crystal; system; functional; remark; electronic reaction energy [eV]; reaction free energy with each gas at 1 bar (200 °C) [eV]; reaction free energy with each gas at 1 bar (300 °C) [eV]; reaction free energy with each gas at 1 bar (400 °C) [eV]
reaction 2 MoOF4(g) + B2H6(g) → Mo(s) + MoO2F2(g) + 2 BF3(g) + 3 H2(g); -; r2SCAN+rVV10//rev-vdW-DF2; this method missed its lab check, putting depositions too far uphill; -4.17; -6.21; -6.57; -6.93
reaction Co(acac)3(g) + 2 SiH4(g) → CoSi2(s) + 2 CH3CCH(g) + 3 CH2CO(g) + 3 CO(g) + 15/2 H2(g); acac: acetylacetonate; rev-vdW-DF2; this method missed its lab check, putting depositions too far uphill; 11.75; 1.32; -0.52; -2.37
reaction Ni(Me-amd)2(g) + 2/3 Si3H8(g) → NiSi2(s) + HMe-amd(g) + CH3NCCH2(g) + CH2NH(g) + 8/3 H2(g); HMe-amd: N,N'-dimethylacetamidine, Me-amd: N,N'-dimethylacetamidinate; optB88-vdW//rev-vdW-DF2; this method missed its lab check, putting depositions too far uphill; 0.40; -2.29; -2.80; -3.30
reaction Ti(C6H6)2(g) + 2 Al(CH3)2Cl(g) + 39/2 H2(g) → TiAl(s) + Al(CH3)Cl2(g) + 15 CH4(g); -; RPBE//rev-vdW-DF2; this method missed its lab check, putting depositions too far uphill; -17.17; -10.82; -10.12; -9.36
reaction Rh(cod)Cp(g) + 13 O2(g) → Rh(s) + 13 CO2(g) + 17/2 H2(g); cod: 1,5-cyclooctadiene; rev-vdW-DF2; this method missed its lab check, putting depositions too far uphill; -51.21; -56.59; -57.46; -58.37
reaction 31/2 [NiCl2]2(g) + 7 H2(g) + 12 SiH4(g) → Ni31Si12(s) + 62 HCl(g); -; r2SCAN+rVV10//rev-vdW-DF2; this method missed its lab check, putting depositions too far uphill; -38.48; -50.48; -52.89; -55.34
the reaction Ru(EtCp)(dmpd)(g) + 4 H2(g) → Ru(s) + 7 C2H4(g); dmpd: 2,4-dimethylpentadienyl; optB88-vdW//rev-vdW-DF2; this method missed its lab check, putting depositions too far uphill; 2.12; 0.05; -0.45; -0.92
the reaction 3 Mo(s) + HCOOH(g) → Mo2C(s) + MoO2(s) + H2(g); -; RPBE//rev-vdW-DF2; not checked against measurements; -1.71; -1.56; -1.48; -1.40
reaction NbH3Cp2(g) + 2 SiCl4(g) + 23/6 H2(g) → NbSi2(s) + CpH(g) + 5/3 CH3CCH(g) + 8 HCl(g); -; rev-vdW-DF2; this method missed its lab check, putting depositions too far uphill; 7.54; 4.37; 3.69; 3.03
reaction RuCp2(g) + 2.024 Al(CH3)3(g) → RuAl(s) + 1.024 Al(CH3)2Cp(g) + 4/3 CpH(g) + 47/21 CH4(g); -; RPBE//rev-vdW-DF2; this method missed its lab check, putting depositions too far uphill; -1.86; -2.52; -2.67; -2.80
reaction Ru(acac)2(CO)2(g) + SiH3CH3(g) → RuSi(s) + 7/5 CH2CCCCH2(g) + 6 CO(g) + 36/5 H2(g); acac: acetylacetonate; r2SCAN+rVV10//rev-vdW-DF2; this method missed its lab check, putting depositions too far uphill; 14.65; 4.34; 2.56; 0.78
the reaction 2 TaI5(g) + 11 [Al(CH3)2Cl]2(g) → Ta2Al(s) + 10 Al(CH3)2I(g) + 11 Al(CH3)Cl2(g) + 13 CH3(g); -; optB88-vdW//rev-vdW-DF2; this method missed its lab check, putting depositions too far uphill; 35.36; 16.81; 13.36; 9.96
reaction Ti(CH3)2Cp2(g) + 3 [Al(CH3)2Cl]2(g) + 13/2 H2(g) → Al3Ti(s) + 3 Al(CH3)Cl2(g) + 2 CpH(g) + 11 CH4(g); -; RPBE//rev-vdW-DF2; this method missed its lab check, putting depositions too far uphill; -4.85; -7.59; -8.31; -8.98
reaction 4/3 AlH3(N(CH3)3)(g) + 1/2 [RhCl(CO)2]2(g) → RhAl(s) + 1/3 AlCl3(g) + 4/3 N(CH3)3(g) + 2 CO(g) + 2 H2(g); -; r2SCAN+rVV10//rev-vdW-DF2; this method missed its lab check, putting depositions too far uphill; -1.56; -4.09; -4.57; -5.05
reaction 9 AlH3(N(CH3)3)(g) + Co2(CO)8(g) → Co2Al9(s) + 9 N(CH3)3(g) + 8 CO(g) + 27/2 H2(g); -; RPBE//rev-vdW-DF2; this method missed its lab check, putting depositions too far uphill; 0.05; -13.25; -15.81; -18.37
the reaction Ti(CH3CH(CH3)O)4(g) + 2 SiH3N(CH3)2(g) → TiSi2(s) + 4 CH3C(CH3)O(g) + 2 CH3NCH2(g) + 6 H2(g); -; rev-vdW-DF2; this method missed its lab check, putting depositions too far uphill; 8.12; 0.93; -0.32; -1.58
reaction 103/5 Mo(s) + Mo(PF3)6(g) → 6 Mo3P(s) + 18/5 MoF5(s); -; rev-vdW-DF2; this method missed its lab check, putting depositions too far uphill; -4.16; -3.48; -3.32; -3.17
reaction Ir(acac)3(g) + 5 AlH(CH3)2(g) → IrAl(s) + 4 AlH2(CH3)(g) + 3 CH2CCHCCH(g) + 6 CO(g) + 12 H2(g); acac: acetylacetonate; optB88-vdW//rev-vdW-DF2; this method missed its lab check, putting depositions too far uphill; 22.49; 6.58; 3.94; 1.30
reaction 2 Ni(tmeda)Cl2(g) + 4/3 SiH2I2(g) → Ni2Si(s) + 2 tmeda(g) + 1/3 SiCl4(g) + 4/3 I2(g) + 8/3 HCl(g); tmeda: tetramethylethylenediamine; optB88-vdW//rev-vdW-DF2; this method missed its lab check, putting depositions too far uphill; 0.76; -1.64; -2.09; -2.53
the reaction 6/13 Al3Ta(s) + Al(CH3)2Cl(g) → 0.5128 Al4C3(s) + 1/3 AlCl3(s) + 6/13 TaC(s) + 3 H2(g); -; optB88-vdW//rev-vdW-DF2; this method missed its lab check, putting depositions too far uphill; -0.47; -1.57; -1.69; -1.81
reaction Ni(tmeda)Cl2(g) + 2 SiH3N(CH3)2(g) → NiSi(s) + tmeda(g) + 2 CH3NCH2(g) + SiCl2(g) + 4 H2(g); tmeda: tetramethylethylenediamine; optB88-vdW//rev-vdW-DF2; this method missed its lab check, putting depositions too far uphill; 2.49; -1.39; -2.07; -2.76
reaction 7/2 RhSi(s) + [RhCl(PF3)2]2(g) → 7/3 Rh2P(s) + 5/6 RhP2(s) + 1/2 SiCl4(g) + 3 SiF4(g); -; rev-vdW-DF2; this method missed its lab check, putting depositions too far uphill; -10.63; -12.28; -12.59; -12.88
reaction Pt(CH3)3Cp(g) + 1/2 Si2H6(g) → PtSi(s) + CpH(g) + 3/2 C2H4(g) + 5/2 H2(g); -; RPBE//rev-vdW-DF2; this method missed its lab check, putting depositions too far uphill; -1.29; -3.60; -4.01; -4.42
reaction 1/4 TiSi2(s) + SiH3Cl(g) → 3/2 Si(s) + 1/4 TiCl4(g) + 3/2 H2(g); -; r2SCAN+rVV10//rev-vdW-DF2; this method missed its lab check, putting depositions too far uphill; -0.23; -0.58; -0.64; -0.70